When GaSbBP3 (P3m1) is calculated with PBE+D3, the average DOS within approximately ±0.2 eV of the Fermi level is 0.289 states/eV per atom.